DFT results

According to r2SCAN on HSE06 geometries, the complex formed by substitutional Sc on the Zr site and substitutional N on the O site in monoclinic zirconium(IV) oxide (charge +1, spin 1/2, on the O site with 3 Zr at a mean 2.09 Å, about C1 symmetry, nucleus: Zr with 7 O at 2.08 to 2.28 Å, 3.14 Å from the atom with the most spin) has a quadrupole coupling eQVzz/h of ⁹¹Zr of -43.6 MHz and a net spin on the atom (in its Voronoi cell) of 0.008 electrons. At the r2SCAN on HSE06 geometries level, the complex formed by substitutional Y on the Zr site and substitutional F on the O site in ordered Hf0.5Zr0.5O2 (Pc, No. 7) (polar orthorhombic phase, Hf and Zr in alternate (001) planes, charge -1, spin 1/2, on the O site with 1 Hf and 2 Zr at a mean 2.11 Å, about C1 symmetry, nucleus: Zr with 7 O at 2.07 to 2.22 Å, 3.33 Å from the atom with the most spin) (remark: not checked against measurements; this charge is never the stable one; the sign means little, as η is near 1) shows a quadrupole coupling eQVzz/h of ⁹¹Zr of 12.0 MHz.